Calculated properties

We ran r²SCAN+rVV10 on rev-vdW-DF2 geometries on an ordered monolayer of the phosphonic acid C4H11O3P (R-PO(OH)2 → RPO3H* + H*, R = butyl, H* on a surface anion) on bare m-WO3(001) surface (1-molecule cell, 1.84 molecules/nm²) (remark: not checked against measurements; protons moved, so the layer isn't quite the equation's product) and found that its reaction energy per molecule relative to the uncoated surface and gas-phase molecules (negative = favorable) is -2.53 eV.
When an ordered monolayer of the phosphonic acid C12H24F3O3P (R-PO(OH)2 → RPO3H* + ½ H2, R = 12,12,12-trifluorododecyl) on clean Cu(111) single-crystal surface (1-molecule cell, 3.04 molecules/nm²) is calculated with BEEF-vdW on rev-vdW-DF2 geometries (remark: not checked against measurements), the reaction energy per molecule relative to the uncoated surface and gas-phase molecules (negative = favorable) is -1.63 eV and the work function Φ of the uncoated substrate is 5.00 eV.